DFT-r2SCAN run on a-InZnO (In:Zn = 1:3), O atom (bonded to 2 In and 3 Zn; 2.70 Å from the defect) at an O vacancy (charge +2; the missing O was bonded to 2 In and 2 Zn; nearest metals In at 2.2 Å, Zn at 2.5 Å, Zn at 2.5 Å, In at 2.7 Å and In at 3.2 Å) (remark: not checked against measurements; a learned potential made the glass; without the cell's charged background, about 0.2 eV higher per unit of positive charge; with the core hole its sign may differ) finished: initial-state contribution to the O 1s binding energy shift from the average over O atoms in the defect-free film = 0.40 eV, initial-state O 1s core-level binding energy shift relative to the same atom in the defect-free structure = 0.15 eV